Computed values

| Formula | Symmetry | Case | Theory | Remark | Result |
|---|---|---|---|---|---|
| YZn2Al3 | P6/mmm, No. 191 | - | DFT (PBEsol) | - | frequency of the lowest Γ-point optical mode (negative values denote imaginary frequencies) 100.6 cm⁻¹ |
| cubic MnZrF6 | - | ε_biax = +1% in the (001) plane, all other strains zero | DFT (r2SCAN) | - | frequency of the lowest Γ-point optical mode (negative values denote imaginary frequencies) 36.81 cm⁻¹ |
| GeSe2 | R-3m, No. 166 | - | rev-vdW-DF2 | - | frequency of the lowest Γ-point optical mode (negative values denote imaginary frequencies) 95.61 cm⁻¹ |
| Hf2FeCoAl8 | I4/mmm, No. 139 | - | DFT (r2SCAN) | - | frequency of the lowest Γ-point optical mode (negative values denote imaginary frequencies) 114.8 cm⁻¹ |
| In2Al4P3As3 | P3m1, No. 156 | (0001) biaxial strain, ε = +1% | hybrid DFT (HSE06) | - | frequency of the lowest Γ-point optical mode (negative values denote imaginary frequencies) 39.16 cm⁻¹ |
| chalcopyrite AgAlSe2 | I-42d, No. 122 | uniaxially strained by +1% along [100] | DFT (PBEsol) | - | frequency of the lowest Γ-point optical mode (negative values denote imaginary frequencies) 24.31 cm⁻¹ |
| Tl4GeSb2Te | I-42m, No. 121 | - | PET-MAD-S 1.6 (machine-learned potential) | metallic, and in good metals electrons carry most of the heat; the lattice part leaves out scattering by electrons, so may be too high | frequency of the lowest Γ-point optical mode (negative values denote imaginary frequencies) 20.27 cm⁻¹; mean phonon thermal conductivity κph at a temperature of 300 K 1.382 W/(m·K); lattice contribution to the thermal conductivity normal to the c axis at 300 K 1.442 W/(m·K); lattice thermal conductivity κL along c at 300 K 1.262 W/(m·K); κl,avg (300 K, no isotope scattering) 1.383 W/(m·K) |
| Mg3GeSe4 | I-42m, No. 121 | - | PET-OMAD-S (machine-learned potential) | - | frequency of the lowest Γ-point optical mode (negative values denote imaginary frequencies) 40.91 cm⁻¹ |